compound & theory & breaking Si-F bond distance at the TS [Å] & ν‡ (magnitude of the imaginary frequency, fixed slab) [cm⁻¹] & net Bader charge on the adsorbate in the activated complex [e] & zero-point energy correction to the forward activation energy [eV] \\
\hline
splitting of surface-bound SiHF$_2$ into surface-bound SiHF and one fluorine adatom on the nickel/silicon-terminated (010) face of NiSi (b the shortest axis, c the longest) & rev-vdW-DF2 & 2.01 & 108 & -0.60 & -0.04 \\